Simulation summary

ωB97M-V//ωB97X-D3(BJ) run on SnBr⁺ + I dissociation pathway of isolated SnBrI⁺ (remark: not checked against measurements) finished: dissociation energy at 0 K = 0.62 eV
HSE06//r2SCAN+rVV10 run on HCl-adsorbed AlN(10-10) (surface density 2.2 HCl nm⁻², no preadsorbed species), cell area 0.93 nm² finished: shift of the vacuum level from the unmodified surface (against the potential deep in the slab) = 1.05 eV
HSE06+D3(BJ)//r2SCAN+rVV10 run on a 4-atom Pd cluster on hydroxylated α-Al2O3(0001), with 15.3 bridging OH per nm², lowest form found, unreacted with the surface (remark: the same calculation in r2SCAN+rVV10 missed its lab check; a much lower form may have been missed; the program warned about an electronic state) finished: binding energy per atom against isolated adatoms (positive if bound) = 0.80 eV
r²SCAN run on wolfram (W) (space group Im-3m), freestanding 1.83 nm (111) film, 20-layer slab (remark: not checked against measurements) finished: excess energy over the bulk crystal (0 K) = 0.416 eV/atom, excess energy per nominal surface area (0 K) = 3.82 J/m²
rev-vdW-DF2 run on dissociation step *CHC(O)CF(O)O → *CHCO + *OCFO on the (111) facet of Cu finished: C-C distance in the transition state (breaking bond) = 1.89 Å, magnitude of the transition state's imaginary frequency (rigid slab) = 550 cm-1, net Bader charge on the adsorbate in the transition state = -1.68 e, zero-point correction to the forward barrier = -0.05 eV
HSE06 on r2SCAN geometries run on amorphous In-Ga-Zn oxide (In:Ga:Zn = 2:2:1), O atom (of a hydroxyl; neighbours Zn at 2.05 Å (which has 4 O), In at 2.21 Å (5 O), Zn at 2.21 Å (5 O); H at 0.986 Å; 0.99 Å from the defect) at interstitial H (charge -1; as a hydroxyl; nearest metals Zn at 2.5 Å, In at 2.7 Å, In at 2.8 Å, Ga at 2.9 Å and Zn at 2.9 Å) (remark: such values missed their lab check; a learned potential made the glass; it may ionize in a larger cell; metals trap two of the electrons, and in HSE06 such forms are almost never as stable as charge +1; includes a lasting rearrangement of the glass) finished: quadrupole coupling C_Q of ¹⁷O = -5.51 MHz, field-gradient asymmetry η = 0.73
ωB97M-V//ωB97X-D3(BJ) run on reactant complex of the gas-phase oxidative addition Rh(MeCp) + H2O → RhH(MeCp)(OH), 2S+1 = 3 (remark: not checked against measurements) finished: enthalpy at 298 K relative to the separated reactants = -54.6 kJ/mol
LAK on r2SCAN geometries run on amorphous Ga2O3, Ga atom (bonded to 5 O; 3.90 Å from the defect) at an O vacancy (charge 0; the missing O was bonded to 3 Ga; nearest metals Ga at 1.3 Å, Ga at 1.7 Å, Ga at 2.4 Å, Ga at 3.3 Å and Ga at 3.7 Å) (remark: such values missed their lab check; a learned potential made the glass) finished: quadrupole coupling C_Q of ⁷¹Ga = -20.2 MHz
HSE06 run on O_i point defect near the interface of a-HfO2 on a-SiO2, 2.2 Å into the amorphous SiO2 from interface 2, bonded to 1 O + 1 Si at charge 0, bonded to 1 Hf + 1 Si at charge -2 (remark: one site in one model; includes a wider rearrangement of the stack; not converged with the cell's size; this method missed its lab check) finished: transition level above valence band of amorphous HfO2 (0/-2) = 1.45 eV, transition level below conduction band of amorphous HfO2 (0/-2) = 4.10 eV, transition level above valence band of amorphous SiO2 (0/-2) = 1.95 eV, transition level below conduction band of amorphous SiO2 (0/-2) = 5.53 eV
rev-vdW-DF2 run on SiF3I_ads → SiF2I_ads + F_ads on silicon-terminated Mo3Si(110) (remark: this method missed its lab check; DFT didn't follow the whole path) finished: activation barrier from the adsorbed reactant = 0.85 eV, energy of the transition state relative to the gas-phase reactant = 0.35 eV
optB88-vdW//rev-vdW-DF2 run on the reaction CH3N* → CH3* + N* on Al-terminated γ-TiAl(110) (remark: not checked against measurements) finished: reaction energy (each species adsorbed separately) = -0.69 eV
LDA on rescaled PBEsol geometries run on nickel monoaluminide (NiAl) (space group Pm-3m), crystal surface cut parallel to the (4 4 -1) plane, vicinal of (110), no reconstruction, lowest-energy step termination at mid-range μ in PBEsol, lowest CN = 7 (Al), Al step excess of +0.5 atoms per period over bulk and terrace contributions (remark: not checked against measurements) finished: surface energy (chemical potentials midway between the pure elements' limits) = 2.01 J/m²